| Crystal | Symmetry | Functional | Formation energy [eV per atom] |
|---|---|---|---|
| antiperovskite La3AlN | Pm-3m | r2SCAN+rVV10 | -0.91 |
| cubic PbHfO3 | - | DFT-r2SCAN | -2.72 |